wurtzite AlN [P63mc], Li on Al's site next to O on N's site, charge +1, spin 1, about Cs symmetry, nucleus: Al with 4 N at 1.87 to 1.89 Å, 1.89 Å from the atom with the most spin, mean of 2 alike, the lower in isotropic coupling's size of 2 such; DFT-HSE06 (remark: the isotropic part lacks core polarization); ²⁷Al principal hyperfine constant A_ii (smallest in magnitude): -11.5 MHz; intermediate-magnitude principal value of the ²⁷Al hyperfine tensor: -13.4 MHz; ²⁷Al principal hyperfine constant A_ii (largest in magnitude): -13.8 MHz
θ-Al₂O₃ [C2/m], hydrogen interstitial next to a nitrogen-on-oxygen substitution, charge +1, spin 1/2, on the O site with 3 Al at a mean 1.79 Å, about C1 symmetry, nucleus: Al with 3 O at 1.75 to 1.79 Å and 1 N at 1.83 Å, 1.83 Å from the atom with the most spin; DFT-HSE06 (remark: this charge is never the stable one; the isotropic part lacks core polarization); ²⁷Al principal hyperfine constant A_ii (smallest in magnitude): -32.1 MHz; intermediate-magnitude principal value of the ²⁷Al hyperfine tensor: -33.0 MHz; ²⁷Al principal hyperfine constant A_ii (largest in magnitude): -34.9 MHz
C-type Y₂O₃, zirconium-on-yttrium substitution next to an aluminum-on-yttrium substitution, charge 0, spin 1/2, on the Y site with 6 O at a mean 2.28 Å and the Y site with 6 O at a mean 2.28 Å, about C1 symmetry, nucleus: Al with 4 O at 1.82 to 1.86 Å, part of the defect, 3.26 Å from the atom with the most spin; DFT-HSE06 (remark: the isotropic part lacks core polarization); ²⁷Al principal hyperfine constant A_ii (smallest in magnitude): 34.8 MHz; intermediate-magnitude principal value of the ²⁷Al hyperfine tensor: 35.2 MHz; ²⁷Al principal hyperfine constant A_ii (largest in magnitude): 36.5 MHz
4H-SiC [P63mc], Al on Si's site next to Ge on Si's site, 4H polytype, charge 0, spin 1/2, on the hexagonal site of Si and the hexagonal site of Si, about C1 symmetry, nucleus: Al with 4 C at 1.96 to 2.01 Å, part of the defect, 2.01 Å from the atom with the most spin; DFT-HSE06 (remark: probably depends on the cell's size; the isotropic part lacks core polarization); ²⁷Al principal hyperfine constant A_ii (smallest in magnitude): -17.8 MHz; intermediate-magnitude principal value of the ²⁷Al hyperfine tensor: -40.1 MHz; ²⁷Al principal hyperfine constant A_ii (largest in magnitude): -41.0 MHz
monoclinic HfO2 [P21/c], Al on Hf's site next to interstitial Li, charge +1, spin 1/2, about C1 symmetry, nucleus: Al with 5 O at 1.82 to 1.95 Å and 1 Li at 2.41 Å, part of the defect, 1.9 Å from the atom with the most spin; DFT-HSE06 (remark: the isotropic part lacks core polarization); ²⁷Al principal hyperfine constant A_ii (smallest in magnitude): -10.5 MHz; intermediate-magnitude principal value of the ²⁷Al hyperfine tensor: -12.4 MHz; ²⁷Al principal hyperfine constant A_ii (largest in magnitude): -13.1 MHz
monoclinic Ga₂O₃, beryllium-on-gallium substitution next to an aluminum-on-gallium substitution, charge +1, spin 1, on the Ga site with 4 O at a mean 1.84 Å and the Ga site with 6 O at a mean 2.00 Å, about C1 symmetry, nucleus: Al with 6 O at 1.89 to 2.00 Å, part of the defect, 4.58 Å from the atom with the most spin; DFT-HSE06 (remark: the isotropic part lacks core polarization); ²⁷Al principal hyperfine constant A_ii (smallest in magnitude): 0.19 MHz; intermediate-magnitude principal value of the ²⁷Al hyperfine tensor: -0.29 MHz; ²⁷Al principal hyperfine constant A_ii (largest in magnitude): -0.40 MHz